- PrRuSi (space group P4/nmm), face: (0 0 1): r2SCAN proportion of the equilibrium crystal habit covered by {001} faces 53 %
- NaLiSrRuSi (space group P4/nmm), face: (0 0 1): r2SCAN proportion of the equilibrium crystal habit covered by {001} faces 54 %
- KRu2S2 (space group I4/mmm), face: (0 0 1): r2SCAN proportion of the equilibrium crystal habit covered by {001} faces 39 %
- Li2Ni2B (space group Immm): r2SCAN proportion of the equilibrium crystal habit covered by {001} faces 30 %
- YSc4SbAs4 (space group I4/m), face: (0 0 1): r2SCAN proportion of the equilibrium crystal habit covered by {001} faces 38 %
- Ba3AlO5 (space group I4/mcm): r2SCAN proportion of the equilibrium crystal habit covered by {001} faces 0.0 %
- Mg7NiO8 (space group P4/mmm): r²SCAN+U proportion of the equilibrium crystal habit covered by {001} faces 34 %
- W3Ge (space group I4/mmm), face: (0 0 1): r²SCAN+rVV10 proportion of the equilibrium crystal habit covered by {001} faces 51 %
- SrNdON (space group P4/nmm), face: (0 0 1): r2SCAN proportion of the equilibrium crystal habit covered by {001} faces 33 %
- Nd4Si2O7Te2S (space group I41/amd), face: (0 0 1): r2SCAN proportion of the equilibrium crystal habit covered by {001} faces 6 %
- Na2YIr4Si4 (space group I4/mmm), face: (0 0 1): r2SCAN proportion of the equilibrium crystal habit covered by {001} faces 69 %
- Pt5Hg2Al (space group P4/mmm), face: (0 0 1): r2SCAN (remark: with most of the surface rearranged) proportion of the equilibrium crystal habit covered by {001} faces 17 %
- CaCuGa6 (space group P4/mmm): r²SCAN+rVV10 proportion of the equilibrium crystal habit covered by {001} faces 5 %
- LiNbCu2 (space group I-4), face: (0 0 1): r2SCAN proportion of the equilibrium crystal habit covered by {001} faces 61 %
- Na2ThOs4Si2P2 (space group I4/mmm), face: (0 0 1): r2SCAN proportion of the equilibrium crystal habit covered by {001} faces 68 %
- HfNF (space group P4/mmm), face: (0 0 1): r²SCAN+rVV10 proportion of the equilibrium crystal habit covered by {001} faces 17 %